Calculated properties

KMgP (No. 129) by r²SCAN => phonon free energy at 50 K 36 meV per atom, phonon free energy at 100 K 33 meV per atom, phonon free energy at 200 K 16 meV per atom, phonon free energy at 298 K -10 meV per atom, phonon free energy at 600 K -134 meV per atom, phonon free energy at 1000 K -357 meV per atom
ZnGe(PO4)2 (No. 12) by r²SCAN => phonon free energy at 50 K 94 meV per atom, phonon free energy at 100 K 93 meV per atom, phonon free energy at 200 K 86 meV per atom, phonon free energy at 298 K 74 meV per atom, phonon free energy at 600 K 5 meV per atom, phonon free energy at 1000 K -138 meV per atom
BiMg2ZrO6 (No. 146) by r²SCAN => phonon free energy at 50 K 62 meV per atom, phonon free energy at 100 K 61 meV per atom, phonon free energy at 200 K 53 meV per atom, phonon free energy at 298 K 37 meV per atom, phonon free energy at 600 K -48 meV per atom, phonon free energy at 1000 K -217 meV per atom
Na3ErCl6 (No. 14) by r²SCAN+rVV10 => phonon free energy at 50 K 26 meV per atom, phonon free energy at 100 K 21 meV per atom, phonon free energy at 200 K -3 meV per atom, phonon free energy at 298 K -37 meV per atom, phonon free energy at 600 K -186 meV per atom, phonon free energy at 1000 K -443 meV per atom
BiCu2F6 (No. 12) by r²SCAN => phonon free energy at 50 K 37 meV per atom, phonon free energy at 100 K 33 meV per atom, phonon free energy at 200 K 14 meV per atom, phonon free energy at 298 K -14 meV per atom, phonon free energy at 600 K -142 meV per atom, phonon free energy at 1000 K -371 meV per atom
Tl2TiO3 (No. 62) by r²SCAN => phonon free energy at 50 K 48 meV per atom, phonon free energy at 100 K 42 meV per atom, phonon free energy at 200 K 22 meV per atom, phonon free energy at 298 K -7 meV per atom, phonon free energy at 600 K -135 meV per atom, phonon free energy at 1000 K -362 meV per atom
B2 YMg (No. 221) by r²SCAN => phonon free energy at 50 K 27 meV per atom, phonon free energy at 100 K 23 meV per atom, phonon free energy at 200 K 1 meV per atom, phonon free energy at 298 K -31 meV per atom, phonon free energy at 600 K -174 meV per atom, phonon free energy at 1000 K -423 meV per atom
YCoF5 (C2/c) by r²SCAN+U => phonon free energy at 50 K 47 meV per atom, phonon free energy at 100 K 45 meV per atom, phonon free energy at 200 K 31 meV per atom, phonon free energy at 298 K 8 meV per atom, phonon free energy at 600 K -101 meV per atom, phonon free energy at 1000 K -304 meV per atom
TiW (No. 11) by r²SCAN => phonon free energy at 50 K 32 meV per atom, phonon free energy at 100 K 29 meV per atom, phonon free energy at 200 K 11 meV per atom, phonon free energy at 298 K -17 meV per atom, phonon free energy at 600 K -147 meV per atom, phonon free energy at 1000 K -378 meV per atom
MnCo2 (No. 164) by r²SCAN => phonon free energy at 50 K 39 meV per atom, phonon free energy at 100 K 38 meV per atom, phonon free energy at 200 K 25 meV per atom, phonon free energy at 298 K 2 meV per atom, phonon free energy at 600 K -110 meV per atom, phonon free energy at 1000 K -317 meV per atom
Li3VO4 (No. 62) by r²SCAN => phonon free energy at 50 K 79 meV per atom, phonon free energy at 100 K 78 meV per atom, phonon free energy at 200 K 72 meV per atom, phonon free energy at 298 K 60 meV per atom, phonon free energy at 600 K -12 meV per atom, phonon free energy at 1000 K -161 meV per atom
Tl2O (No. 166) by r²SCAN+rVV10 => phonon free energy at 50 K 20 meV per atom, phonon free energy at 100 K 11 meV per atom, phonon free energy at 200 K -20 meV per atom, phonon free energy at 298 K -63 meV per atom, phonon free energy at 600 K -237 meV per atom, phonon free energy at 1000 K -528 meV per atom
Fe2P2O7 (No. 14) by r²SCAN+U => phonon free energy at 50 K 89 meV per atom, phonon free energy at 100 K 88 meV per atom, phonon free energy at 200 K 80 meV per atom, phonon free energy at 298 K 65 meV per atom, phonon free energy at 600 K -10 meV per atom, phonon free energy at 1000 K -163 meV per atom
BaYFeO4 (Pnma) by r²SCAN+U => phonon free energy at 50 K 55 meV per atom, phonon free energy at 100 K 53 meV per atom, phonon free energy at 200 K 42 meV per atom, phonon free energy at 298 K 23 meV per atom, phonon free energy at 600 K -75 meV per atom, phonon free energy at 1000 K -261 meV per atom
MoN2F5 (Immm) by r²SCAN+U+rVV10 => phonon free energy at 50 K 62 meV per atom, phonon free energy at 100 K 57 meV per atom, phonon free energy at 200 K 38 meV per atom, phonon free energy at 298 K 10 meV per atom, phonon free energy at 600 K -115 meV per atom, phonon free energy at 1000 K -334 meV per atom
La2CuS4 (P21/c) by r²SCAN => phonon free energy at 50 K 32 meV per atom, phonon free energy at 100 K 28 meV per atom, phonon free energy at 200 K 8 meV per atom, phonon free energy at 298 K -22 meV per atom, phonon free energy at 600 K -158 meV per atom, phonon free energy at 1000 K -397 meV per atom